Simulation summary

When Ag2SnTe2Se in Cmc21 (gap: G0W0, wavelength: 248, thickness: 500) is calculated with r2SCAN with independent particles and G0W0's gap, the polarization-dependent absorption edge shift is 0.22 eV, the absorption coefficient at 248 nm is 79.66 per μm, the photovoltaic efficiency limit for an absorber thickness of 500 nm is 7.9 % and the high-frequency dielectric constant ε∞ in the independent-particle approximation is 12.20.
When monoclinic Ca3Mo2O7 in Cc, monoclinic is calculated with r2SCAN+U with independent particles and r2SCAN+U's gap, the polarization-dependent absorption edge shift is 0.14 eV, the high-frequency dielectric constant ε∞ in the independent-particle approximation is 5.38, the absorption coefficient at 589 nm is 5.15 per μm and the photovoltaic efficiency limit for an absorber thickness of 50 nm is 11.5 %.
When Ca2MnWO6 in P21/c is calculated with r2SCAN+U with independent particles and r2SCAN+U's gap, the polarization-dependent absorption edge shift is 0.18 eV, the high-frequency dielectric constant ε∞ in the independent-particle approximation is 5.02 and the absorption coefficient at 589 nm is 0.00 per μm.
We ran r2SCAN+D4 with independent particles and HSE06's gap on orthorhombic SiAs2 in Pnma, orthorhombic and found that its polarization-dependent absorption edge shift is 0.43 eV, its photovoltaic efficiency limit for an absorber thickness of 500 nm is 20.8 %, its high-frequency dielectric constant ε∞ in the independent-particle approximation is 10.06 and its absorption coefficient at 589 nm is 1.76 per μm.
As measured, V3O5 (P2/c) has an electronic permittivity of 3.3 (semiconducting low-temperature phase, single crystal, 296 K, reflectance spectra). We ran r2SCAN+U with independent particles and r2SCAN+U's gap on Magnéli phase V3O5 in P2/c, monoclinic and found that its polarization-dependent absorption edge shift is 0.10 eV, its high-frequency dielectric constant ε∞ in the independent-particle approximation is 9.68, its absorption coefficient at 589 nm is 17.76 per μm and its photovoltaic efficiency limit for an absorber thickness of 50 nm is 10.8 %.
When monoclinic Ag2HgGeTeS3 in Cm, monoclinic (gap: own, wavelength: 2000, thickness: 500) is calculated with r2SCAN with independent particles and r2SCANh's gap, the polarization-dependent absorption edge shift is 0.46 eV, the absorption coefficient at 2000 nm is 0.00 per μm, the photovoltaic efficiency limit for an absorber thickness of 500 nm is 22.3 % and the high-frequency dielectric constant ε∞ in the independent-particle approximation is 8.08.
We ran r2SCAN with independent particles and HSE06's gap on Bi14MoO24 in P1 (gap: HSE06, wavelength: 589, thickness: 500) and found that its polarization-dependent absorption edge shift is 0.03 eV, its absorption coefficient at 589 nm is 0.00 per μm, its photovoltaic efficiency limit for an absorber thickness of 500 nm is 0.0 %, its high-frequency dielectric constant ε∞ in the independent-particle approximation is 5.08 and its constringence is 19.3.
We ran r2SCAN+U with independent particles and r2SCAN+U's gap on Cu3ZnV4O14 in P1 and found that its polarization-dependent absorption edge shift is 0.09 eV, its high-frequency dielectric constant ε∞ in the independent-particle approximation is 4.99, its absorption coefficient at 589 nm is 0.00 per μm and its photovoltaic efficiency limit for an absorber thickness of 50 nm is 6.8 %.
We ran r2SCAN with independent particles and HSE06's gap on monoclinic Cu2CdGeTeSe3 in Cm, monoclinic and found that its polarization-dependent absorption edge shift is 0.12 eV, its high-frequency dielectric constant ε∞ in the independent-particle approximation is 10.39, its photovoltaic efficiency limit for an absorber thickness of 500 nm is 24.8 % and its absorption coefficient at 589 nm is 24.57 per μm.
When trigonal SrCo2(PO4)2 in P-3, trigonal (gap: own, wavelength: 589, thickness: 500) is calculated with r2SCAN+U with independent particles and r2SCAN+U's gap, the polarization-dependent absorption edge shift is 0.21 eV, the absorption coefficient at 589 nm is 0.00 per μm, the photovoltaic efficiency limit for an absorber thickness of 500 nm is 0.0 %, the high-frequency dielectric constant ε∞ in the independent-particle approximation is 2.75 and the constringence is 38.5.
When orthorhombic SrIn2O4 in Pnma, orthorhombic (gap: G0W0, wavelength: 589, thickness: 500) is calculated with r2SCAN with independent particles and G0W0's gap, the polarization-dependent absorption edge shift is 0.23 eV, the absorption coefficient at 589 nm is 0.00 per μm, the photovoltaic efficiency limit for an absorber thickness of 500 nm is 0.0 %, the high-frequency dielectric constant ε∞ in the independent-particle approximation is 3.77 and the constringence is 36.0.
We ran r2SCAN with independent particles and HSE06's gap on tetragonal Cu2BeGeTe4 in I-4, tetragonal and found that its polarization-dependent absorption edge shift is 0.06 eV, its high-frequency dielectric constant ε∞ in the independent-particle approximation is 11.38, its photovoltaic efficiency limit for an absorber thickness of 30 nm is 10.3 % and its absorption coefficient at 589 nm is 36.76 per μm.
We ran r2SCAN with independent particles and HSE06's gap on orthorhombic Cs2SnP2 in Ibam, orthorhombic (gap: HSE06, wavelength: 589, thickness: 500) and found that its polarization-dependent absorption edge shift is 0.07 eV, its absorption coefficient at 589 nm is 0.00 per μm, its photovoltaic efficiency limit for an absorber thickness of 500 nm is 10.0 % and its high-frequency dielectric constant ε∞ in the independent-particle approximation is 5.75.
We ran r2SCAN+U with independent particles and r2SCAN+U's gap on triclinic Cu4Mg2V6O21 in P1, triclinic and found that its polarization-dependent absorption edge shift is 0.08 eV, its high-frequency dielectric constant ε∞ in the independent-particle approximation is 4.72, its absorption coefficient at 589 nm is 0.02 per μm and its photovoltaic efficiency limit for an absorber thickness of 50 nm is 5.4 %.
We ran r2SCAN with independent particles and r2SCANh's gap on Na3LaO3 in Pm-3m (gap: own, wavelength: 589, thickness: 500) and found that its polarization-dependent absorption edge shift is 0.00 eV, its absorption coefficient at 589 nm is 0.44 per μm, its photovoltaic efficiency limit for an absorber thickness of 500 nm is 14.3 % and its high-frequency dielectric constant ε∞ in the independent-particle approximation is 3.22.
We ran r2SCAN with independent particles and HSE06's gap on tetragonal AlTa2O6 in P42/mnm, tetragonal (gap: HSE06, wavelength: 589, thickness: 500) and found that its polarization-dependent absorption edge shift is 0.07 eV, its absorption coefficient at 589 nm is 8.60 per μm, its photovoltaic efficiency limit for an absorber thickness of 500 nm is 27.7 % and its high-frequency dielectric constant ε∞ in the independent-particle approximation is 5.79.